Simulation summary

hybrid DFT (HSE06) predicts that Ru₆CrTi (No. 123) has a ΔH_f of 0.1 eV/atom.
DFT (PBEsol) predicts that BaCaAu2AsP (C2/m) has a G_Hill of 36.93 GPa, an aggregate Young's modulus Y (VRH) of 93.75 GPa, a max. Γ phonon freq. (computed cell) of 283.6 cm-1, an alloy formation enthalpy from the P3̄m1 parent compounds BaCaAu₂As₂ and BaCaAu₂P₂ of 0.351 meV atom⁻¹, a Poisson's ratio (Hill) of 0.269 and a longitudinal sound velocity v_l (polycrystalline) of 3.803 km s⁻¹.
PET-MAD-S 1.6 (machine-learned potential) gives B₇P₂As₃Sb₂ (No. 160) ((112̄0) plane strained biaxially by +3.6%) an average volume per atom of 15 Å^3/atom.
sX-LDA gives ZrHf₃O₈ (No. 121) (remark: doubtful: it includes the strain energy of another functional's geometry) an alloy formation enthalpy from the P42/nmc parent compounds HfO₂ and ZrO₂ of 0.913 meV atom⁻¹.
DFT (r2SCAN) predicts that Cu₃Mo (No. 221) (remark: not the ground state) has a density ρ of 9.139 g/cc, an average nearest-neighbor distance of 2.640 angstrom, a unit-cell edge length a of 3.734 angstrom and an average distance from the Cu site to its 12 nearest neighbors of 2.640 angstrom.
DFT (PBEsol) gives MgZrF6 (R-3) a calculated band-gap energy of 6.9 eV.
AM05 gives WPbO₅ (No. 8) an average volume per atom of 16 Å^3/atom.
DFT (r2SCAN) predicts that Be3ZnSe4 (P-43m) (at 8 GPa) has a mean phonon thermal conductivity κ_ph at a temperature of 300 K of 37.01 W/mK and a directionally averaged lattice thermal conductivity at 300 K without isotope scattering of 43.08 W/mK.
WC+SOC gives Au₂AgY (No. 123) a calculated band-gap energy of 0.0 eV.
DFT (PBEsol) gives InB3N4 (Cm) an electron effective mass m* of 0.38 m0.
DFT (PBEsol) predicts that ZnPd₆Nb (No. 123) has a resistivity ρ at 300 K of 20 uOhm cm.
DFT (r2SCAN) predicts that Sr2Ni2Si5Ge (Amm2) has a unit-cell edge length a of 5.925 angstrom, a lattice parameter b of 5.934 angstrom, a unit cell dimension c of 9.864 angstrom, a density ρ of 4.843 g/cc, an average nearest-neighbor distance of 2.491 angstrom and a minimum first-shell coordination distance d_min of Si of 2.313 angstrom.